DFT results

At the ωB97M-V without VV10//ωB97X-D3(BJ) level, gaseous YCl2(OiPr) (name: dichloro(isopropoxo)yttrium) shows a μ of 3.43 D.